DFT results

We ran r²SCAN on Y3Ru2Au in P4/mmm, tetragonal and found that its lowest optical phonon at the zone centre (negative if imaginary) is 59.03 cm⁻¹.